Calculated properties

r2SCAN, from the optical spectrum run on IrRh3Ba2 (R-3m, No. 166) finished: ħω_p (Drude) = 3.98 eV
r2SCAN, from the optical spectrum run on NaHg (I4/mmm) finished: ħω_p (Drude) = 6.07 eV
r2SCAN+rVV10, from the optical spectrum run on BiZr2 (I4/mmm, No. 139) finished: ħω_p (Drude) = 3.66 eV
PBEsol, from the optical spectrum run on MoLiO3 (Pnma, No. 62), wavelength: 633, thickness: 10 finished: ħω_p (Drude) = 4.79 eV
r2SCAN, from the optical spectrum run on HgNiSr4 (F-43m, No. 216), wavelength: 633, thickness: 10 finished: ħω_p (Drude) = 1.74 eV
r2SCAN, from the optical spectrum run on Al16Pd9 (Fm-3m, No. 225) finished: ħω_p (Drude) = 5.89 eV
PBEsol, from the optical spectrum run on Chevrel-phase Mo6BaS8, wavelength: 633, thickness: 10 finished: ħω_p (Drude) = 1.77 eV
r2SCAN+rVV10, from the optical spectrum run on Th2KSe6 (I4/mmm, No. 139) finished: ħω_p (Drude) = 4.39 eV
r2SCAN, from the optical spectrum run on YSb2Te (Cmcm, No. 63) finished: ħω_p (Drude) = 4.08 eV
r2SCAN+rVV10, from the optical spectrum run on Hf9Mg4Li2N14 (P-3m1, No. 164) finished: ħω_p (Drude) = 3.60 eV
r2SCAN, from the optical spectrum run on OsNaO2Cl2 (Amm2, No. 38) finished: ħω_p (Drude) = 4.42 eV
PBE, from the optical spectrum run on Sn2Y2Ca (P4/mbm, No. 127), wavelength: 300, thickness: 10 finished: ħω_p (Drude) = 1.98 eV
r2SCAN, from the optical spectrum run on BeOs3Y2 (P6_3/mmc, No. 194) finished: ħω_p (Drude) = 3.56 eV
r2SCAN, from the optical spectrum run on ordered Ba0.5Sr0.5Ni2P2 (P4/mmm, No. 123) finished: ħω_p (Drude) = 4.82 eV
r2SCAN, from the optical spectrum run on Bi4Sr3I2 (I4/mmm, No. 139) finished: ħω_p (Drude) = 5.68 eV
r2SCAN, from the optical spectrum run on LuZr3S6 (C2/m) finished: ħω_p (Drude) = 3.75 eV
PBEsol, from the optical spectrum run on Ti2CSb (P63/mmc), wavelength: 800, thickness: 10 finished: ħω_p (Drude) = 4.94 eV
r2SCAN+rVV10, from the optical spectrum run on ordered Mg0.5Zn0.5PtSn (P-4m2, No. 115) finished: ħω_p (Drude) = 7.29 eV
r2SCAN, from the optical spectrum run on NiAs-type vanadium monophosphide finished: ħω_p (Drude) = 2.54 eV
PBEsol, from the optical spectrum run on perovskite AlSc3N, wavelength: 555, thickness: 200 finished: ħω_p (Drude) = 3.07 eV
r2SCAN, from the optical spectrum run on Rh6MgP4 (P-6m2, No. 187), wavelength: 633, thickness: 10 finished: ħω_p (Drude) = 2.69 eV
r2SCAN, from the optical spectrum run on Ni2YGe2 (I4/mmm, No. 139) finished: ħω_p (Drude) = 4.97 eV
r2SCAN, from the optical spectrum run on AlPdCa (Pbcm, No. 57) finished: ħω_p (Drude) = 3.81 eV
PBEsol, from the optical spectrum run on Rh2LuB2 (I4/mmm, No. 139), wavelength: 633, thickness: 10 finished: ħω_p (Drude) = 5.73 eV